Relaxed structures from a DFT study of interstitial H in amorphous Ga-Sn-Zn oxide (Ga:Sn:Zn = 1:2:4)

They can include metastable forms and reference structures, such as a clean host or a free molecule. Learned potentials proposed many of the starting structures, and made any amorphous part.

A periodic cell (Ga10HO95Sn20Zn40, charge -1), relaxed in r2SCAN:
166
Lattice="12.6092 0 0 0 12.6092 0 0 0 12.6092" pbc="T T T"
O 10.433 5.769 0.017
Zn 3.533 9.427 0.17
O 3.667 11.331 0.281
Zn 7.002 4.122 0.377
Sn 8.536 6.781 0.37
O 12.451 9.499 0.408
O 9.373 10.004 0.448
O 8.219 0.577 0.537
Zn 6.413 12.297 0.604
Zn 9.689 11.904 0.723
O 7.128 8.201 0.897
Zn 10.728 3.27 1.099
O 4.624 6.377 1.077
Ga 2.258 12.175 1.072
O 12.333 4.397 1.326
O 12.184 1.567 1.38
Ga 2.841 6.525 1.446
O 2.557 1.28 1.63
Sn 4.425 2.356 1.63
O 2.986 3.901 1.623
O 2.549 8.511 1.623
Sn 1.187 2.843 1.737
O 6.375 2.971 1.691
O 7.88 5.428 1.783
Ga 11.319 6.06 1.772
O 5.181 0.511 1.885
O 9.74 7.374 1.972
O 6.334 10.736 1.969
Zn 7.867 1.761 2.157
O 0.053 7.231 2.219
Zn 10.024 9.327 2.193
Zn 5.998 5.927 2.307
Sn 0.564 9.245 2.26
O 1.44 11.108 2.327
O 9.674 2.484 2.514
Ga 6.761 8.929 2.646
O 9.939 11.974 2.667
Zn 10.953 1.031 2.866
O 10.572 5.204 3.223
O 2.435 5.974 3.167
Zn 3.326 9.354 3.317
O 8.411 9.652 3.297
O 5.02 8.497 3.365
O 11.551 9.658 3.361
Sn 5.555 11.958 3.483
O 7.443 0.46 3.608
O 4.264 2.738 3.589
O 1.303 3.257 3.64
Ga 3.103 4.284 3.615
Sn 8.852 6.199 3.593
O 7.104 7.235 3.633
Ga 8.486 11.501 3.799
O 5.038 5.332 3.91
O 3.743 11.136 3.912
O 12.338 0.387 4.011
Zn 0.925 6.729 3.975
Zn 1.476 12.033 4.011
O 1.542 8.825 4.096
Zn 9.989 3.559 4.209
Zn 11.35 11.343 4.338
O 8.315 4.514 4.568
Zn 0.66 1.902 4.862
Sn 5.101 7.145 4.882
O 6.727 10.925 4.865
Zn 6.474 4.459 5.048
O 9.782 7.386 4.999
O 2.406 0.773 5.133
Zn 9.026 9.136 5.136
O 5.185 0.519 5.161
O 11.421 2.726 5.161
O 9.618 11.058 5.258
Zn 7.015 1.254 5.504
Sn 3.967 2.145 5.496
O 3.014 3.9 5.487
O 0.006 7.093 5.616
O 0.465 11.043 5.581
O 3.213 7.016 5.733
Zn 3.567 11.896 5.716
Sn 0.498 9.069 5.831
O 5.868 2.902 6.012
O 6.303 6.121 6.168
O 5.215 8.644 6.283
O 8.567 1.175 6.511
Zn 2.536 5.386 6.494
O 10.548 4.934 6.64
O 7.884 8.88 6.644
Sn 10.789 6.955 6.681
Sn 6.352 10.245 6.729
Sn 11.869 3.365 6.939
Zn 9.221 12.012 6.905
O 0.584 1.795 7.114
O 11.463 8.923 7.11
O 4.554 11.181 7.148
Zn 0.137 12.249 7.126
O 0.617 4.789 7.314
Zn 3.592 8.047 7.343
O 3.733 1.661 7.483
Sn 7.035 7.264 7.625
O 1.55 9.072 7.551
O 8.947 6.593 7.728
O 10.952 12.172 7.789
Zn 6.091 3.051 7.889
Ga 9.296 4.742 8.027
H 4.713 6.842 8.001
O 7.57 11.37 7.952
O 1.816 12.172 8.15
Zn 4.801 0.15 8.332
Zn 8.849 1.823 8.28
O 7.921 3.593 8.303
O 3.058 5.165 8.333
O 10.583 2.983 8.403
Zn 2.88 10.625 8.54
Sn 2.023 1.51 8.588
O 11.457 6.869 8.665
O 6.524 8.955 8.744
Sn 12.583 8.608 8.948
O 6.259 1.277 8.968
Ga 4.714 5.601 9.138
O 3.729 8.922 9.067
Sn 1.259 5.141 9.157
O 6.584 6.059 9.157
Zn 8.211 9.876 9.216
O 5.231 3.786 9.493
O 1.42 7.145 9.521
O 1.649 3.197 9.647
O 4.464 11.287 9.71
O 12.573 10.474 9.752
Sn 10.914 12.004 9.769
O 9.072 0.604 9.867
O 9.574 4.913 9.946
O 9.894 10.254 9.919
Zn 7.232 12.317 9.901
O 12.306 0.979 9.979
Ga 5.355 9.67 10.057
O 3.415 1.219 10.179
Zn 10.993 3.363 10.229
Zn 7.529 4.712 10.18
Ga 3.002 7.825 10.377
O 12.295 4.967 10.511
Sn 10.676 6.431 10.605
Sn 5.592 2.2 10.696
O 3.977 6.3 10.689
O 6.997 10.518 10.807
O 11.839 8.053 10.917
Zn 2.709 2.717 11.289
O 7.394 3.004 11.316
O 9.162 7.689 11.258
Zn 3.988 12.263 11.273
O 2.077 9.065 11.404
O 5.91 0.366 11.469
Zn 8.807 1.601 11.587
O 4.883 8.715 11.572
Zn 10.429 9.35 11.584
Zn 0.717 10.581 11.551
O 10.618 2.486 11.886
O 7.074 5.745 11.909
O 10.986 12.171 11.866
Sn 12.319 1.122 11.987
Zn 5.401 6.841 11.98
O 1.061 2.794 12.25
O 4.405 2.797 12.209
Zn 0.601 4.785 12.243
O 1.202 12.352 12.162
Zn 0.697 7.872 12.251
Zn 7.533 9.727 12.421
O 1.711 6.293 12.584

A periodic cell (Ga10HO95Sn20Zn40, charge -1), relaxed in HSE06:
166
Lattice="12.6092 0 0 0 12.6092 0 0 0 12.6092" pbc="T T T"
O 10.451 5.781 0.023
Zn 3.53 9.432 0.154
O 3.638 11.34 0.255
Zn 6.999 4.131 0.385
Sn 8.544 6.775 0.378
O 12.479 9.499 0.419
O 9.37 9.991 0.442
O 8.212 0.578 0.54
Zn 6.401 12.327 0.611
Zn 9.664 11.888 0.732
O 7.139 8.191 0.9
Zn 10.733 3.268 1.112
O 4.622 6.367 1.08
Ga 2.24 12.173 1.065
O 12.338 4.388 1.332
O 12.183 1.563 1.383
Ga 2.843 6.53 1.448
O 2.551 1.277 1.61
Sn 4.417 2.35 1.621
O 2.973 3.879 1.605
O 2.551 8.515 1.627
Sn 1.185 2.828 1.714
O 6.362 2.953 1.669
O 7.883 5.434 1.784
Ga 11.327 6.066 1.772
O 5.166 0.511 1.898
O 9.74 7.369 1.971
O 6.331 10.737 1.975
Zn 7.87 1.761 2.161
O 0.052 7.243 2.219
Zn 10.021 9.322 2.191
Zn 6 5.969 2.328
Sn 0.576 9.252 2.264
O 1.453 11.108 2.339
O 9.679 2.483 2.529
Ga 6.766 8.93 2.642
O 9.932 11.974 2.673
Zn 10.953 1.02 2.869
O 10.57 5.217 3.213
O 2.428 5.958 3.158
Zn 3.34 9.349 3.321
O 8.407 9.658 3.296
O 11.56 9.667 3.337
O 5.03 8.47 3.359
Sn 5.567 11.952 3.478
O 7.444 0.45 3.604
O 4.256 2.757 3.568
O 1.297 3.236 3.608
Ga 3.055 4.26 3.597
Sn 8.861 6.208 3.592
O 7.132 7.248 3.632
Ga 8.487 11.497 3.805
O 5.059 5.359 3.931
O 3.775 11.125 3.909
O 12.323 0.384 4.036
Zn 0.929 6.75 3.97
Zn 1.453 12.034 4.025
O 1.538 8.835 4.107
Zn 10.002 3.577 4.207
Zn 11.343 11.327 4.345
O 8.328 4.539 4.572
Zn 0.66 1.905 4.864
Sn 5.096 7.155 4.897
O 6.727 10.938 4.876
O 9.782 7.382 5.014
O 5.191 0.535 5.131
O 2.421 0.779 5.119
Zn 6.487 4.488 5.061
Zn 8.996 9.124 5.134
O 11.438 2.759 5.175
O 9.61 11.046 5.26
Zn 7.022 1.258 5.491
Sn 3.985 2.15 5.464
O 2.994 3.874 5.47
O 0.001 7.11 5.615
O 0.449 11.03 5.603
O 3.221 6.996 5.74
Zn 3.593 11.909 5.692
Sn 0.506 9.065 5.848
O 5.874 2.912 6.002
O 6.31 6.163 6.179
O 5.156 8.694 6.239
O 8.556 1.163 6.525
Zn 2.586 5.358 6.508
O 7.844 8.864 6.633
O 10.57 4.952 6.665
Sn 10.798 6.963 6.686
Sn 6.334 10.236 6.719
Sn 11.883 3.379 6.946
Zn 9.214 12.002 6.906
O 0.593 1.814 7.116
O 11.477 8.91 7.121
O 4.558 11.2 7.142
Zn 0.128 12.234 7.168
O 0.626 4.79 7.323
Zn 3.602 8.049 7.34
O 3.753 1.666 7.443
Sn 7.06 7.253 7.645
O 1.542 9.074 7.562
O 8.96 6.598 7.736
O 10.937 12.168 7.816
Zn 6.119 3.047 7.887
O 7.547 11.351 7.938
Ga 9.323 4.751 8.046
H 4.723 6.831 7.994
O 1.813 12.201 8.179
Zn 4.811 0.156 8.331
Zn 8.871 1.835 8.276
O 7.944 3.605 8.305
O 10.602 2.997 8.399
O 3.062 5.154 8.357
Sn 2.067 1.539 8.534
Zn 2.893 10.64 8.533
O 11.449 6.882 8.677
O 6.513 8.932 8.733
O 6.256 1.285 8.976
Sn 12.582 8.599 8.953
O 3.727 8.924 9.068
Sn 1.261 5.135 9.154
Ga 4.722 5.598 9.151
O 6.59 6.051 9.156
Zn 8.194 9.885 9.202
O 5.237 3.782 9.49
O 1.415 7.133 9.511
O 1.643 3.182 9.621
O 4.476 11.279 9.702
O 12.549 10.452 9.754
Sn 10.875 12.014 9.788
O 9.054 0.606 9.872
O 9.872 10.27 9.925
Zn 7.22 12.318 9.905
O 12.213 0.993 10.012
O 9.596 4.916 9.957
Ga 5.354 9.658 10.05
O 3.429 1.223 10.136
Zn 11.03 3.336 10.232
Zn 7.546 4.715 10.19
Ga 2.994 7.82 10.358
O 12.313 4.964 10.507
Sn 10.69 6.425 10.616
Sn 5.59 2.207 10.693
O 3.986 6.317 10.685
O 6.993 10.509 10.794
O 11.843 8.042 10.923
Zn 2.683 2.669 11.277
O 7.376 3.007 11.319
O 9.174 7.668 11.269
Zn 4.002 12.269 11.255
O 2.083 9.055 11.393
O 5.91 0.377 11.462
Zn 0.709 10.573 11.544
Zn 8.797 1.609 11.593
O 4.901 8.726 11.578
Zn 10.42 9.342 11.567
O 10.605 2.488 11.902
O 7.087 5.753 11.916
O 10.961 12.163 11.88
Sn 12.285 1.106 12.003
Zn 5.401 6.848 11.99
O 1.039 2.778 12.238
O 4.385 2.754 12.199
O 1.168 12.352 12.169
Zn 0.6 4.783 12.252
Zn 0.709 7.875 12.257
Zn 7.539 9.698 12.398
O 1.711 6.289 12.595

A periodic cell (Ga10HO95Sn20Zn40, charge -1), relaxed in r2SCAN:
166
Lattice="12.6092 0 0 0 12.6092 0 0 0 12.6092" pbc="T T T"
O 1.651 6.217 0.021
O 10.292 5.571 0.143
Zn 3.576 9.342 0.125
Zn 6.818 4.007 0.218
O 3.583 11.272 0.259
O 12.498 9.51 0.379
O 9.235 10.022 0.426
Sn 8.449 6.694 0.476
O 8.156 0.66 0.58
Zn 6.413 12.286 0.644
Zn 9.573 11.911 0.738
Zn 10.539 3.479 1.048
O 7.102 8.136 1.019
O 4.587 6.23 1.076
Ga 2.221 12.175 1.065
O 12.173 1.538 1.437
O 12.296 4.392 1.37
Ga 2.805 6.419 1.467
O 2.511 1.278 1.631
O 2.555 8.446 1.585
Sn 4.345 2.338 1.659
O 2.921 3.89 1.651
Sn 1.113 2.847 1.759
O 6.27 3.13 1.773
O 5.168 0.528 1.891
O 7.829 5.43 1.941
Ga 11.299 6.061 1.853
O 9.726 7.354 2.002
O 6.323 10.733 1.983
Zn 9.966 9.326 2.129
Zn 7.824 1.829 2.204
Zn 5.892 5.402 2.217
O 0.035 7.24 2.248
Sn 0.53 9.267 2.256
O 1.412 11.123 2.331
O 9.628 2.572 2.526
Ga 6.774 8.909 2.73
O 9.877 12.04 2.656
Zn 10.885 1.087 2.862
O 2.404 5.92 3.213
O 11.481 9.72 3.241
O 10.564 5.218 3.308
Zn 3.318 9.288 3.272
O 8.427 9.67 3.29
O 5.034 8.469 3.369
Sn 5.52 11.947 3.502
O 7.404 0.484 3.609
O 4.166 2.689 3.619
O 1.265 3.203 3.68
Ga 2.987 4.207 3.693
Sn 8.846 6.216 3.691
Ga 8.461 11.523 3.799
O 5.096 5.238 3.935
O 3.744 11.065 3.88
O 12.281 0.418 4
Zn 0.948 6.817 4.007
O 7.19 7.347 3.953
Zn 1.408 12.043 4.013
O 1.5 8.852 4.053
Zn 10.012 3.563 4.265
Zn 11.325 11.34 4.311
O 8.357 4.545 4.724
Sn 5.203 7.069 4.808
O 6.757 10.896 4.84
Zn 0.623 1.854 4.912
O 9.955 7.428 4.996
Zn 6.508 4.387 5.128
Zn 9.113 9.144 5.09
O 5.166 0.471 5.161
O 2.378 0.642 5.236
O 11.436 2.751 5.244
O 9.608 11.093 5.248
Zn 6.978 1.215 5.514
Sn 3.923 2.039 5.511
O 2.989 3.857 5.574
O 3.285 7.044 5.617
O 0.321 11.067 5.575
O 0.184 7.153 5.762
Zn 3.406 11.516 5.754
Sn 0.728 9.139 5.945
O 5.827 2.842 6.025
O 6.095 5.955 6.331
Zn 2.424 5.462 6.436
O 5.506 8.469 6.363
O 8.538 1.167 6.516
O 10.726 5.011 6.742
Sn 10.867 7.019 6.724
O 8.083 8.902 6.689
O 2.467 9.795 6.676
Sn 6.529 10.235 6.729
Zn 9.3 12.049 6.903
Sn 11.971 3.409 6.994
Zn 3.661 8.252 7.092
O 11.617 9.017 7.138
O 4.775 11.169 7.095
Zn 0.18 12.272 7.146
O 0.621 1.792 7.172
H 4.664 5.704 7.178
O 0.81 4.762 7.421
O 3.822 1.631 7.519
O 8.875 6.477 7.547
Sn 7.055 7.275 7.538
O 3.901 5.724 7.823
Zn 6.03 3.051 7.899
O 10.992 12.157 7.85
Ga 9.324 4.697 8.001
O 7.708 11.35 7.992
Zn 4.947 0.094 8.232
Zn 8.768 1.827 8.283
O 10.536 2.995 8.338
O 7.864 3.613 8.274
O 1.826 12.178 8.26
Zn 3.013 10.632 8.471
Sn 2.13 1.503 8.594
O 6.643 8.922 8.736
O 11.137 7.042 8.787
O 1.24 8.064 8.826
O 6.298 1.262 8.972
O 3.898 8.824 8.957
O 6.485 6.158 9.156
Sn 12.024 8.861 9.168
Zn 8.34 9.809 9.213
Sn 1.309 5.203 9.354
Ga 4.77 5.551 9.438
O 1.854 3.203 9.604
O 5.144 3.741 9.55
O 4.527 11.224 9.676
O 10.144 9.974 9.808
Sn 10.921 12.047 9.825
O 9.077 0.584 9.882
O 9.458 4.885 9.925
O 12.576 10.685 9.854
Zn 7.262 12.27 9.906
Ga 2.69 7.903 10.004
Ga 5.439 9.602 10.015
O 12.129 1.177 10.07
Zn 7.498 4.734 10.133
Zn 11.074 3.111 10.177
O 3.506 1.187 10.25
O 12.126 4.848 10.534
Sn 5.511 2.086 10.689
Sn 10.592 6.295 10.704
O 3.864 6.543 10.656
O 7.154 10.484 10.743
O 11.802 7.915 11.08
Zn 2.684 2.665 11.349
O 7.314 2.957 11.252
Zn 4.021 12.148 11.262
O 9.135 7.593 11.39
O 2.135 9.021 11.37
O 5.922 0.279 11.48
Zn 8.77 1.612 11.599
Zn 0.825 10.584 11.582
O 5.193 8.883 11.717
Zn 10.365 9.242 11.73
O 10.533 2.491 11.95
O 6.975 5.709 11.937
O 10.903 12.163 11.896
Sn 12.233 1.125 12.084
Zn 5.319 6.952 12.067
O 4.419 2.798 12.246
Zn 0.51 4.752 12.238
O 1.159 12.398 12.16
O 1.016 2.787 12.258
Zn 0.762 7.856 12.306
Zn 7.3 9.642 12.444

A periodic cell (Ga10HO95Sn20Zn40, charge -1), relaxed in HSE06:
166
Lattice="12.6092 0 0 0 12.6092 0 0 0 12.6092" pbc="T T T"
O 1.651 6.223 0.03
O 10.303 5.594 0.146
Zn 3.572 9.353 0.12
Zn 6.809 3.998 0.205
O 3.568 11.282 0.243
O 12.532 9.513 0.395
O 9.23 10.017 0.425
Sn 8.45 6.69 0.488
O 8.155 0.666 0.58
Zn 9.559 11.903 0.737
Zn 6.403 12.318 0.653
O 7.107 8.132 1.021
Zn 10.559 3.459 1.055
O 4.579 6.218 1.079
Ga 2.212 12.172 1.063
O 12.165 1.533 1.424
O 12.299 4.383 1.366
Ga 2.802 6.429 1.473
O 2.509 1.276 1.612
O 2.901 3.867 1.636
O 2.564 8.447 1.596
Sn 4.337 2.338 1.654
Sn 1.107 2.828 1.727
O 6.255 3.131 1.76
Ga 11.298 6.068 1.845
O 5.161 0.539 1.911
O 7.832 5.444 1.951
O 9.72 7.355 2.003
O 6.322 10.744 1.992
Zn 9.964 9.324 2.133
Zn 7.828 1.831 2.207
Zn 5.89 5.407 2.228
O 0.029 7.25 2.241
Sn 0.545 9.272 2.26
O 1.431 11.122 2.344
O 9.634 2.572 2.537
Ga 6.777 8.912 2.724
O 9.869 12.038 2.655
Zn 10.883 1.076 2.857
O 2.391 5.899 3.208
O 11.495 9.729 3.22
O 10.566 5.24 3.302
Zn 3.332 9.283 3.282
O 8.42 9.68 3.287
O 5.051 8.458 3.376
Sn 5.529 11.946 3.502
O 7.404 0.48 3.609
O 4.151 2.708 3.604
O 1.236 3.176 3.64
Ga 2.92 4.174 3.671
Sn 8.852 6.226 3.691
Ga 8.461 11.523 3.801
O 3.776 11.054 3.887
O 12.261 0.421 4.019
O 5.146 5.264 3.959
Zn 0.937 6.825 3.994
O 7.218 7.368 3.966
Zn 1.381 12.054 4.018
O 1.498 8.854 4.054
Zn 10.028 3.586 4.259
Zn 11.315 11.329 4.311
O 8.376 4.567 4.726
Sn 5.23 7.078 4.819
Zn 0.611 1.862 4.919
O 6.759 10.914 4.854
O 9.949 7.431 5.018
O 5.167 0.484 5.141
Zn 9.07 9.133 5.09
O 2.389 0.651 5.217
Zn 6.53 4.407 5.151
O 9.6 11.085 5.246
O 11.451 2.797 5.263
Zn 6.983 1.218 5.508
Sn 3.934 2.047 5.49
O 2.949 3.824 5.548
O 3.319 7.033 5.617
O 0.311 11.059 5.579
Zn 3.424 11.547 5.74
O 0.167 7.176 5.752
Sn 0.719 9.142 5.934
O 5.83 2.848 6.023
O 6.114 5.985 6.349
Zn 2.476 5.439 6.439
O 5.509 8.483 6.359
O 8.534 1.154 6.526
Sn 10.87 7.035 6.734
O 8.067 8.909 6.707
O 2.439 9.78 6.687
Sn 6.515 10.234 6.723
O 10.753 5.038 6.786
Zn 9.291 12.036 6.901
Sn 11.987 3.431 7.007
Zn 3.663 8.267 7.076
O 4.77 11.173 7.088
O 0.62 1.804 7.167
H 4.703 5.72 7.179
O 11.648 9.008 7.163
Zn 0.166 12.262 7.162
O 0.829 4.762 7.428
O 3.816 1.626 7.487
O 8.878 6.489 7.55
Sn 7.065 7.281 7.556
O 3.936 5.699 7.812
Zn 6.066 3.038 7.904
O 10.979 12.153 7.866
Ga 9.339 4.722 8.019
O 7.682 11.341 7.981
Zn 4.931 0.096 8.238
Zn 8.817 1.84 8.273
O 10.567 3.013 8.349
O 7.894 3.616 8.275
O 1.823 12.19 8.261
Zn 3.014 10.633 8.459
Sn 2.139 1.507 8.555
O 6.632 8.905 8.742
O 11.105 7.07 8.8
O 1.225 8 8.881
O 6.283 1.259 8.976
O 3.888 8.82 8.954
O 6.493 6.151 9.158
Sn 12.038 8.846 9.184
Zn 8.324 9.817 9.196
Sn 1.331 5.185 9.356
Ga 4.782 5.541 9.433
O 1.828 3.167 9.59
O 5.154 3.734 9.552
O 4.526 11.212 9.67
O 10.13 9.988 9.803
Sn 10.907 12.036 9.831
O 9.074 0.575 9.879
O 9.466 4.903 9.933
O 12.56 10.668 9.856
Zn 7.256 12.271 9.9
Ga 2.705 7.896 10.015
Ga 5.434 9.594 10.013
O 12.099 1.156 10.084
Zn 7.509 4.734 10.14
O 3.516 1.186 10.216
Zn 11.107 3.115 10.189
O 12.133 4.87 10.532
O 3.875 6.533 10.645
Sn 5.504 2.084 10.683
Sn 10.595 6.304 10.715
O 7.143 10.479 10.735
O 11.784 7.925 11.092
O 7.3 2.949 11.246
Zn 4.032 12.152 11.248
Zn 2.667 2.625 11.334
O 9.126 7.576 11.401
O 2.141 9.02 11.367
O 5.921 0.287 11.476
Zn 8.768 1.61 11.591
Zn 0.816 10.58 11.582
O 5.188 8.871 11.711
Zn 10.316 9.241 11.695
O 10.888 12.16 11.892
O 10.531 2.486 11.951
O 6.986 5.708 11.953
Sn 12.215 1.108 12.081
Zn 5.315 6.939 12.071
O 0.998 2.774 12.243
O 4.405 2.76 12.241
Zn 0.515 4.756 12.241
O 1.137 12.395 12.172
Zn 0.765 7.864 12.304
Zn 7.303 9.621 12.428

A periodic cell (Ga10O95Sn20Zn40), relaxed in r2SCAN:
165
Lattice="12.6092 0 0 0 12.6092 0 0 0 12.6092" pbc="T T T"
O 10.354 5.607 0.092
Zn 6.848 4.022 0.18
Zn 3.612 9.405 0.156
O 3.64 11.329 0.254
Sn 8.474 6.72 0.44
O 12.544 9.542 0.401
O 9.239 10.048 0.421
O 8.193 0.679 0.515
Zn 6.432 12.326 0.569
Zn 9.611 11.934 0.685
Zn 10.61 3.47 1.013
O 7.118 8.146 0.985
O 4.631 6.281 1.115
Ga 2.258 12.199 1.059
O 12.341 4.421 1.322
O 12.218 1.565 1.388
Ga 2.841 6.476 1.455
O 2.558 1.313 1.591
Sn 4.389 2.371 1.619
O 2.96 3.926 1.605
O 2.599 8.487 1.605
Sn 1.159 2.876 1.717
O 6.315 3.149 1.741
Ga 11.339 6.091 1.815
O 5.231 0.567 1.855
O 7.871 5.441 1.89
O 6.355 10.736 1.907
O 9.765 7.381 1.954
Zn 10.021 9.355 2.12
Zn 7.862 1.844 2.151
Zn 5.939 5.425 2.225
O 0.079 7.26 2.229
Sn 0.591 9.282 2.264
O 1.458 11.147 2.33
O 9.677 2.567 2.47
O 9.935 12.044 2.608
Ga 6.804 8.904 2.702
Zn 10.944 1.089 2.822
O 2.431 5.961 3.199
O 10.603 5.242 3.264
Zn 3.364 9.32 3.294
O 8.449 9.699 3.258
O 11.538 9.719 3.269
O 5.078 8.519 3.408
Sn 5.589 11.954 3.429
O 7.453 0.491 3.573
O 4.207 2.731 3.575
O 1.302 3.251 3.633
Ga 3.03 4.252 3.641
Sn 8.875 6.224 3.643
Ga 8.526 11.544 3.764
O 5.107 5.263 3.928
O 7.217 7.351 3.884
O 3.79 11.119 3.852
O 12.329 0.432 3.985
Zn 0.944 6.796 4
Zn 1.46 12.058 4.011
O 1.563 8.863 4.082
Zn 10.036 3.575 4.196
Zn 11.377 11.364 4.301
O 8.387 4.542 4.65
Sn 5.248 7.09 4.825
O 6.77 10.925 4.829
Zn 0.665 1.903 4.86
O 9.909 7.44 4.988
O 5.2 0.497 5.115
Zn 6.551 4.43 5.108
Zn 9.073 9.16 5.067
O 2.42 0.738 5.176
O 11.463 2.767 5.179
O 9.651 11.104 5.223
Zn 7.039 1.229 5.476
Sn 3.99 2.113 5.473
O 3.004 3.862 5.531
O 0.422 11.089 5.576
O 3.367 7.032 5.67
O 0.094 7.176 5.691
Zn 3.626 11.829 5.659
Sn 0.655 9.134 5.901
O 5.891 2.855 5.978
O 6.2 6.001 6.275
Zn 2.669 5.431 6.449
O 5.464 8.5 6.402
O 8.584 1.181 6.5
O 10.653 5.01 6.686
Sn 10.827 7.017 6.7
O 8.053 8.921 6.663
Sn 6.496 10.25 6.709
Sn 11.941 3.436 6.932
Zn 9.314 12.049 6.881
O 4.674 11.142 7.084
Zn 0.236 12.296 7.147
O 0.648 1.878 7.159
Zn 3.631 8.191 7.187
O 11.619 8.98 7.193
O 2.058 9.363 7.25
O 0.729 4.846 7.301
O 3.838 1.672 7.479
Sn 7.038 7.3 7.541
O 8.886 6.535 7.644
O 11.033 12.161 7.812
Zn 6.07 3.046 7.855
Ga 9.326 4.725 8.007
O 7.686 11.371 7.956
O 1.866 12.275 8.232
Zn 4.882 0.089 8.255
Zn 8.811 1.846 8.264
O 10.568 3.014 8.326
O 7.882 3.63 8.279
O 3.139 5.726 8.318
Zn 2.943 10.635 8.467
Sn 2.14 1.617 8.574
O 11.205 6.979 8.769
O 6.661 8.941 8.753
O 6.286 1.251 8.927
O 3.938 8.736 9.044
Sn 1.284 5.311 9.125
O 6.359 6.142 9.085
Sn 12.059 8.78 9.192
Zn 8.341 9.844 9.199
Ga 4.655 5.514 9.362
O 1.218 7.333 9.425
O 5.131 3.73 9.459
O 1.925 3.412 9.579
O 4.459 11.217 9.659
O 9.113 0.589 9.845
O 10.163 10.009 9.771
O 0.071 10.584 9.79
Sn 10.963 12.045 9.78
O 9.506 4.865 9.935
Zn 7.276 12.298 9.868
O 12.217 1.173 10.016
Ga 5.439 9.619 10.021
Zn 11.136 3.156 10.141
Zn 7.482 4.783 10.091
O 3.462 1.27 10.217
Ga 2.866 7.833 10.215
O 12.295 4.947 10.447
Sn 5.534 2.12 10.639
Sn 10.612 6.306 10.697
O 7.143 10.526 10.743
O 3.903 6.394 10.792
O 11.737 7.978 11.107
O 7.335 2.977 11.199
Zn 3.974 12.202 11.223
Zn 2.741 2.8 11.323
O 9.111 7.588 11.322
O 5.89 0.307 11.424
O 2.172 9.067 11.39
Zn 8.811 1.652 11.544
Zn 0.827 10.597 11.587
O 5.186 8.875 11.714
Zn 10.263 9.264 11.667
O 10.97 12.167 11.84
O 10.601 2.513 11.888
O 7.018 5.718 11.895
Sn 12.298 1.14 12.033
Zn 5.376 6.939 12.082
O 1.209 12.405 12.138
O 1.059 2.82 12.209
O 4.475 2.857 12.206
Zn 0.583 4.791 12.21
Zn 0.75 7.897 12.285
Zn 7.269 9.702 12.468
O 1.694 6.281 12.591
